Calculated properties

Ru2MoCr3 (R-3m, rhombohedral); RPA@r2SCAN; ΔH_mix relative to Cr2Ru (Fd-3m) and Mo2Ru (Fd-3m): 24.94 meV/atom